Computed values

formula, space group, system, theory, remark, result
zinc-blende InP, F-43m, "O on P's site next to P on In's site, charge +3, C3v symmetry, local vibrational mode: the highest of 5 found about its light atoms, mainly a stretch of P-O", PBEsol at r2SCAN's lattice, -, harmonic frequency calculated in the 64-atom host supercell with one k-point 1067 cm^-1
Hf2Si2O5N2 with an amorphous structure, -, "reaction Hf-O + H2 → Hf-H + H-O of one molecule with one Hf-O bond, at one 1.96 Å bond picked for a low transition state, with the attacked Hf bonded to 4 O and 2 N, and the leaving O to 1 Si and 1 Hf at an angle of 131° to the bond", r2SCAN+rVV10, a learned potential made the glass, "theoretical HOMO–LUMO gap at Γ of the initial molecule-free cell 3.23 eV; theoretical Eg (supercell, Γ, pre-reaction complex) 3.31 eV"
amorphous In-Ga-Zn oxide (In:Ga:Zn = 4:2:3), -, "O atom (bonded to 2 In and 1 Zn; 3.16 Å from the defect) at an O vacancy (charge +2; the missing O was bonded to 1 In, 1 Ga and 1 Zn; nearest metals In at 2.3 Å, Zn at 2.7 Å, Zn at 2.7 Å, Ga at 3.2 Å and Ga at 3.4 Å)", r2SCAN, such values missed their lab check; a learned potential made the glass; includes a lasting rearrangement of the glass, ¹⁷O quadrupolar coupling constant C_Q -3.21 MHz; EFG tensor asymmetry 0.71
wurtzite GaN, P63mc, "Mn on Ga's site next to Sc on Ga's site, charge -1, spin 5/2, about Cs symmetry, nucleus: Ga with 4 N at 1.91 to 1.96 Å, 3.21 Å from the atom with the most spin, mean of 4 alike", PBEsol on HSE06 geometries, the isotropic part lacks core polarization, "A_iso(⁶⁹Ga) 13.5 MHz; b(⁶⁹Ga) (axial hf term, A∥ = a + 2b) 0.63 MHz"
"H-terminated (111) face of diamond, one H on every top C atom", -, "ordered monolayer of the alkyne C12H5F17 (C-H* + R-C≡CH → C-CH=CHR*, R = 1H,1H,2H,2H-perfluorodecyl), areal density 3.65 nm⁻², 2-molecule supercell", rev-vdW-DF2, -, gauche defect count of the molecular tails 0 per cell; average number of bonds formed with the substrate 1 per molecule; mean bond length from the molecule's C to the surface's C 1.54 Å
the reaction Pt(CH3)2(CO)2(g) + 2 H2O(g) → Pt(s) + 4 CO(g) + 5 H2(g), -, -, CCSD(T) with measured sublimation enthalpies, -, ΔH_rxn(298 K) 2.85 eV
diamond cubic silicon, "Fd-3m, no. 227", "Al_Si–O_i complex, net magnetization 1 μB (q = 0), 0 μB (q = -1)", HSE06, one charge is never the lowest (negative U); from an extrapolated curve; such values missed their lab check, "lattice relaxation energy in charge state 0, starting from the relaxed structure of charge state -1 0.18 eV; Huang–Rhys factor S for relaxation in charge state 0 from the geometry of charge state -1 8.3"
monoclinic ZrO2, P21/c, "Nb on Zr's site, charge 0, spin 1/2, about C1 symmetry, nucleus: Zr with 7 O at 2.05 to 2.28 Å, 3.43 Å from the atom with the most spin", DD-PBE0 on HSE06 geometries, hardly checked against measurements for such a metal; the isotropic part is numerically unsure by about 3 MHz; the isotropic part lacks core polarization, ⁹¹Zr isotropic hyperfine coupling constant -12.5 MHz
nitrogen-vacancy–oxygen complex near the interface of Si3N4-capped polar Al0.25Ga0.75N, -, "1.4 Å inside Al0.25Ga0.75N from interface 1, where its (0001) metal face meets Si3N4", r2SCAN, one site in one model; shallow levels aren't counted, thermodynamically stable charge state for all Fermi levels in the Al0.25Ga0.75N gap 1 e
the reaction SiH2I2* → SiHI2* + H* on Si-terminated TaSi2(10-12) precovered with 3.9 N(CH3)2 per nm², -, 1.53 nm² cell, RPBE//rev-vdW-DF2, "the layer rearranges into a higher form than its reference, and a lower one may exist; the barrier may be far too high, as the top wasn't joined to the reactant; any barrier to entering the layer is left out; no saddle, as the path falls straight to the products", "apparent activation energy along the proposed path, relative to the reactant in the gas phase 1.97 eV"
"Si(OH)3-OSi(NH2)3 + F⁻ reaction in water (Si–O cleavage, silicon oxynitride cluster model)", -, "plus 3 explicit H2O, etchant conc. 1 M, proceeding associatively", ωB97M-V/SMD//B3LYP-D4, this method missed its lab check, Gibbs free energy barrier at 25 °C (largest rise from the reactants or any preceding minimum) 59.2 kJ/mol; base-10 logarithm of the per-bond Eyring rate in s⁻¹ at 25 °C and an etchant concentration of 1 mol L⁻¹ 2.4; Eyring log(k2/M⁻¹ s⁻¹) per bond at 25 °C and infinite dilution 2.4
K/Nb co-doped perovskite CaTiO3 (1 K_Ca + 1 Nb_Ti per 8 f.u.), -, "space group P1, single quasi-random configuration, relaxed stress-free cell, referred to pseudocubic axes a ≤ b ≤ c", r2SCAN+rVV10, not checked against measurements; the perovskite cell's tilts and polarity may come from its cation order; includes local shifts around the defects, polar displacement parallel to a averaged over titanium sites 0.020 Å; b component of the average Ti polar displacement 0.035 Å; polar displacement parallel to c averaged over titanium sites 0.072 Å
hexagonal molybdenum ditelluride, -, Ba_Mo center, r2SCAN+rVV10 with HSE06 band edges, not converged with the cell's size; a charge may not be stable, "zero-phonon line for electron capture in charge state 0 0.85 eV; dFC (electron capture, initial charge state 0) 0.04 eV; emission linewidth at 300 K for electron capture by the 0 charge state 0.11 eV"
six-coordinate site of α-AlF3(01-12), -, "reaction Al(Me2amd)* + F* + H(Me2amd)(g) → Al(Me2amd)2* + HF(g) (Me2amd = N,N'-dimethylacetamidinate) at a top Al atom (originally bonded to 6 F), A = 1.92 nm² per surface cell", RPBE//r2SCAN+rVV10, not checked against measurements; a state may be metastable, reaction energy ΔE for taking up the ligand 3.02 eV
gas-phase conversion of W(NH2)3F3 to W(NH2)4F2 via protonolysis by NH3 with release of HF, -, -, PBE0-D3(BJ)//ωB97X-D3(BJ), the same calculation in ωB97M-V missed its lab check on activation energies; the saddle lies below the separated products, 298 K activation enthalpy for the singlet channel measured from the separated-reactant asymptote 77.9 kJ/mol
Si-rich a-SiN:H with 13 at.% H (Si52N56H16 model), -, "one H2 molecule, at one cell's bottleneck, in a ring of 9 Si and 5 N atoms, centred 1.3 Å from the nearest atom of the undisturbed glass, closest contact H to H 1.91 Å", r2SCAN+rVV10, the glass is a bond-switching model, "hop length 4.3 Å; maximum net displacement of a glass atom in the jump over the barrier 0.7 Å; migration energy Em for that individual jump from its shallower side, computed with coarser settings 0.78 eV; diffusion barrier of that individual hop from its more stable site, with coarser settings 1.07 eV"
normal Ga–O bond near the Al2O3/In0.5Ga0.5As interface on the (110) face, -, "0.0 Å into the amorphous Al2O3 from interface 1, the upper (110) face of In0.5Ga0.5As against Al2O3, total charge 0, reaction: Ga-O + H2 → Ga-H + H-O", RPBE, one path at one site in one model; not checked against measurements, "IS energy referenced to the separated reactants, neutral site and gas-phase H2 0.64 eV; ETS − E(site⁰) − E(H2, gas) 1.33 eV; EFS relative to neutral site + H2(g) 1.12 eV"
4H-silicon carbide, "P63mc, no. 186", "Be_Si–Ti_Si complex, 4H polytype, charge -1, spin 1/2, on the hexagonal site of Si and the quasi-cubic site of Si, about C1 symmetry, nucleus: Ti with 4 C at 1.95 to 2.06 Å, part of the defect, 4.42 Å from the atom with the most spin", HSE06, -, integrated spin magnetization in the atom's Voronoi volume 0.014 electrons; spin-up minus spin-down p occupation in the atom's PAW sphere 0.001 electrons; Nd↑ − Nd↓ in the atom's PAW sphere 0.013 electrons
the reaction SiH3N(CH3)2* → N(CH3)2* + SiH3* on Si-terminated NbSi2(10-12) precovered with 9.1 Cl per nm², -, 1.53 nm² cell, harmonic transition-state theory on optB88-vdW//rev-vdW-DF2, "the same calculation in rev-vdW-DF2 missed its lab check on clean surfaces' barriers; the layer has a lower arrangement that the search missed; the surface itself rearranges; the layer rearranges into a higher form than its reference, and a lower one may exist; the search may have missed a lower arrangement of the layer; may include a further rebuilding of the surface; may be too fast, as any rise to the separated fragments isn't counted", log10 of the unblocked reaction probability per gas-surface encounter at 300 °C (no blocking by the layer) -14.2
silicon dangling bond with C_2O back-bonds near the interface of a SiO2 layer on 3C-SiC(001), -, 0.7 Å into the 3C-SiC from interface 1, HSE06, one site in one model; shallow levels aren't counted, stable charge with the Fermi level at the VBM of 3C-SiC 1 e; stable charge with the Fermi level at the CBM of 3C-SiC 0.00 e
Nb, Im-3m, "free-standing 0.7 nm thick (110) film, 3 atomic layers, with 6.4 F atoms/nm² adsorbed in an ordered layer on the top face", PBEsol on rescaled r2SCAN geometries, this method missed its lab check on elements' work functions, average work function of the top and bottom surfaces 4.49 eV
"thulium-doped Hf0.5Zr0.5O2, monoclinic P21/c polymorph, 6.25% cation-site substitution, 1.56% of O sites vacant as compensation", -, "no applied stress, one SQS realization with cell contents Hf15Zr15Tm2O63", LDA, not checked against measurements, relative energy with respect to the ferroelectric Pca2_1 phase -34.3 meV per formula unit
a free-standing (010) film of 6 cation layers cut from polar orthorhombic (Pca21) Hf0.5Zr0.5O2, -, "polar axis c, Hf and Zr in alternate planes, 2×1 cell, bare, doped with 2 Gd for Hf and 1 O vacancy per 53 Å² cell, dopants in the outermost cation layer", r2SCAN on r2SCAN+rVV10 geometries, the same calculation in r2SCAN+rVV10 missed its lab check; the doped film is only metastable with the dopants in the middle; includes a rearrangement of a face with the dopants in the middle, E_seg vs. mid-film position (negative = favourable) 0.066 eV per Gd
cubic Sc2O3, Ia-3, "interstitial Ti, in the lowest form on its migration path", r2SCAN, the supercell may bias an open shell's anisotropy; not checked against measurements, lowest principal elastic dipole moment at charge +2 and EF = Ev (positive sign: defect expands the lattice) 11.7 eV; second-largest principal value of the elastic dipole tensor Pij at q = +2 with the Fermi level at the valence band edge (positive sign for expansion) 11.7 eV; maximum eigenvalue of the elastic dipole tensor Pij for q = +2 and EF = E_VBM (positive = expansive) 14.4 eV